At the DFT (r2SCAN) level, double perovskite Ba$_{2}$TmNbO$_{6}$ (211) shows an E$_{surf}$ of 1.40 J/m².
According to r2SCAN+rVV10, from the optical spectrum, Hf$_{4}$C$_{3}$ (C2/m) has a plasma frequency of the Drude term of 3.94 eV.
At the r2SCAN+rVV10 level, ZnAlAsSe (11$\bar{2}$0) (R3m) shows an E$_{vac}$ − E$_{VBM}$ of 5.79 eV.
At the DFT (r2SCAN) level, Sc$_{7}$Ni$_{2}$Te$_{2}$ (031) (Imm2) shows an E$_{surf}$ of 1.04 J/m².
According to an independent-particle absorption spectrum (r2SCAN, shifted to HSE06's gap), zinc metagermanate ilmenite has a calculated absorption onset relative to the band gap of 0.35 eV, a double refraction for 589 nm light of 0.020 and an index of refraction at 589 nm of 1.94.
At the DFT (r2SCAN) level, YAgSb$_{2}$ (P4/nmm) shows a shear modulus of 33 GPa and an elastic modulus (E) of 85 GPa.
According to hybrid DFT (HSE06), ScInTe$_{3}$ (R3m) has a calculated band gap of 1.25 eV.
At the PBE0 level, Na$_{2}$TiNbSi$_{2}$O$_{8}$(PO$_{4}$) (Cc) shows a calculated min. direct gap of 5.49 eV, a bandgap calculated with spin–orbit coupling (SOC) of 5.42 eV, a density of 3.16 g/cm3 and an E$_{compound}$ − E$_{competing}$ phases of 32 meV per atom.
At the DFT (r2SCAN) level, Li$_{2}$Ni$_{3}$F$_{8}$ (P4$_{3}$32) shows a highest magnetic moment on any atom of 1.71 Bohr magnetons, a saturation magnetic polarisation J$_{s}$ of 0.48 T and an energy change from FM to the most stable non-FM ordering of 1 meV per magnetic atom.
According to DFT (r2SCAN), the (331) surface of La2Sn2O7 (Fd-3m) (remark: may be polar) has an E$_{surf}$ of 1.42 J/m².
At the r2SCAN+rVV10 level, ordered ZnSnAs$_{1.5}$P$_{0.5}$ (30$\bar{1}$) (C2) shows an E$_{surf}$ of 0.87 J/m².
At the a calculation of effective masses (r2SCAN on HSE06's structure, without spin-orbit coupling) level, Ti$_{3}$GeO$_{8}$ (Immm) shows a splitting between the spin-up and spin-down conduction band minima of 0.00 eV, an energy separation to the next conduction band at the CBM of 0.69 eV, a smallest energy separation to the next band among states near the valence band maximum of 0.53 eV, a hole effective mass in the lightest direction of 1.54 m0, an effective hole mass m$_{h}$* along the direction of largest mass of 2.43 m0 and an energy separation between the VBM and the opposite-spin valence band edge of 0.00 eV.
At the r2SCAN+rVV10 level, ordered Ga$_{0.25}$Al$_{0.75}$As (P$\bar{4}$3m) shows a density of 4.13 g/cm3, an E$_{compound}$ − E$_{competing}$ phases of 3 meV per atom and a cohesive energy of 3.88 eV/atom.
At the DFT (r2SCAN) level, Ho$_{2}$GaSe (Cmcm) shows a ρ$_{ph}$(300 K) along the best-conducting direction (r2SCAN, SOC-corrected where applicable) of 25.01 μΩ cm.
At the DFT (r2SCAN) level, Ca122 (I4/mmm) shows a formation enthalpy of -0.58 eV/atom.
According to r2SCAN+rVV10, for the best-conducting or the mean polarisation, GeNbTe$_{6}$ (C2/m) (remark: above a zero of ε1 at 1.50 eV that is too damped to count) has a lowest plasmon energy (best-conducting or mean polarization) of 17.67 eV.
At the linear response in r2SCAN level, ordered Hf$_{0.8}$Zr$_{0.2}$N (I4/m) shows an EPC constant λ of 0.85.
According to HSE06, of the electrons alone, at long wavelengths, zircon erbium orthovanadate has an optical anisotropy Δn of 0.175 and an optical refractive index of 1.943.
According to r2SCAN+rVV10, InGa$_{2}$P$_{3}$ (Cc) has a total magnetic moment per atom of 0.00 μ_B/atom.
At the a photodiode's simulation (drift-diffusion, with HSE06's gap and AMSET on r2SCAN's bands) level, AsS$_{2}$ (P2$_{1}$) (remark: for evenly absorbed light, since the calculation absorbs none) shows a PD bandwidth of 1.80 GHz and a photocurrent density at saturation of 339.9 A/cm².
At the BSE on r2SCAN level, Sr3Nb2O8 (R-3m) shows an O K-edge XLD of 1.11 Mb and an energy of the first O K-edge peak below the conduction band minimum (BSE) of 2.3 eV.
According to DFT (r2SCAN), Sr$_{5}$Ga$_{2}$ (C2/c) has a V/N of 40.6 Å³ per atom.
According to DFT (PBEsol), Sc$_{5}$S$_{6}$ (C2/m) has a shear modulus of 60 GPa and an elastic modulus (E) of 147 GPa.
According to DFT (r2SCAN), TcNi$_{2}$ (110) (Immm) (spin-restricted) has an E$_{surf}$ of 2.37 J/m².
According to r2SCAN+rVV10, Y$_{7}$Ga$_{2}$Te$_{2}$ (Imm2) has a formation enthalpy of -0.91 eV/atom.
According to r2SCAN+rVV10, ordered AgInTe$_{0.5}$Se$_{1.5}$ (001) (C2) has an E$_{surf}$ of 0.43 J/m².
According to DFT (r2SCAN), Ca3Al3N5 (P-1) has an electronic dielectric constant of 4.80, a minimum optical phonon frequency at q = 0 of 89 cm⁻¹, a frequency of the highest optical mode at the Γ point (LO–TO splitting included) of 873 cm⁻¹ and a mean infrared-active phonon frequency of 148 cm⁻¹.
At the DFT (r2SCAN) level, TaFeB3 (Cmcm) shows a chroma C* of 2, a CIE 1976 lightness (L*) of 78, a redness (a*) of 1, a CIELAB b* of 2, a smallest eigenvalue of the plasma frequency tensor of 2.64 eV and a ratio of the two largest principal plasma energies (smaller/larger) of 0.74.
At the DFT (r2SCAN) level, ZnBe$_{3}$Te$_{4}$ (P$\bar{4}$3m) shows a calculated band gap of 2.25 eV.
At the DFT (r2SCAN) level, YCo$_{3}$Ga$_{2}$ (P6/mmm) shows a formation enthalpy of -0.31 eV/atom.
At the hybrid DFT (HSE06) level, nickel orthosilicate spinel (remark: without scattering by spins) shows a κ$_{L}$ along a at 300 K (HSE06, BTE) of 26.12 W m-1 K-1, a b-axis lattice thermal conductivity at 300 K (HSE06, phonon BTE) of 26.12 W m-1 K-1, a c-axis κ$_{l}$ at T = 300 K obtained by solving the BTE at the HSE06 level of 26.12 W m-1 K-1, an isotopically pure mean κ$_{L}$ at 300 K (HSE06, BTE) of 26.76 W m-1 K-1 and a HSE06 BTE lattice thermal conductivity κ$_{L}$ in the best-conducting direction at 300 K of 26.12 W m-1 K-1.
At the strained cells' stresses (r2SCAN) level, Zn2GaO2N (Cmc21) (temperature: 600, bands: hse06, carriers: electrons, doping: 19) shows an input longitudinal modulus for the AMSET calculation of 248 GPa.